Calculated properties

ωB97M-V/SMD//B3LYP-D4 with no outer waters gives [Ce(C2H3O2)(OH)(H2O)5]⁺ dissolved in water (distorted dodecahedral, doublet, ligand bound by 2 carboxyl O; ligand, in any protonation state: acetate) a lowest Wiberg bond order from Ce to the ligand's carboxyl O of 0.25, a highest Wiberg bond order from Ce to the ligand's carboxyl O of 0.28, a Wiberg bond order from Ce to hydroxide of 0.92, a lowest Wiberg bond order from Ce to water of 0.27 and a highest Wiberg bond order from Ce to water of 0.28.